First-principles data

r2SCAN meta-GGA run on magnesium oxide, Al-for-Mg substitution neighboring a Na-for-Mg substitution (AlMg–NaMg), charge 0 finished: mean QTAIM charge q(O) of 2 atoms 1.5 Å from the centre of the defect = -1.67 e, mean QTAIM charge q(O) of 2 atoms 2.5 Å from the centre of the defect = -1.69 e, mean QTAIM charge q(O) of 2 atoms 2.7 Å from the centre of the defect = -1.65 e, mean QTAIM charge q(O) of 2 atoms 3.2 Å from the centre of the defect = -1.69 e, mean QTAIM charge q(O) of 2 atoms 3.4 Å from the centre of the defect = -1.65 e, mean QTAIM charge q(Mg) of 3 atoms 3.9 Å from the centre of the defect = 1.67 e
r2SCAN meta-GGA run on amorphous In-Ga mixed oxide with a molar In-to-Ga ratio of 2:1, In atom (bonded to 5 O; 3.22 Å from the defect) at interstitial H (charge +1; as a hydroxyl; nearest metals Ga at 2.4 Å, In at 2.6 Å, Ga at 2.7 Å, In at 2.7 Å and Ga at 2.8 Å) (remark: such values missed their lab check, which had only other elements; a learned potential made the glass) finished: ¹¹⁵In quadrupole coupling C_Q (eQV_zz/h) = 341 MHz, quadrupolar asymmetry parameter η_Q = 0.32